Calculated properties

spin-polarised G₀W₀@HSE06 (with r2SCAN+U's spin-orbit coupling added) predicts that FeV(BO₃)₂ [P312, no. 149] has a splitting of the conduction edge between the spins by G0W0 from HSE06 with spin-orbit coupling of 1.70 eV, a band gap by G0W0 from HSE06 with spin-orbit coupling of 3.28 eV and a margin from the conduction edge up to the lowest empty d level by G0W0 from HSE06 with spin-orbit coupling of 0.00 eV.
spin-polarised G₀W₀@HSE06 (with r2SCAN+U's spin-orbit coupling added) predicts that NiGeO3 [R-3] has a splitting of the conduction edge between the spins by G0W0 from HSE06 with spin-orbit coupling of 0.00 eV, a band gap by G0W0 from HSE06 with spin-orbit coupling of 5.59 eV and a margin from the conduction edge up to the lowest empty d level by G0W0 from HSE06 with spin-orbit coupling of 0.96 eV.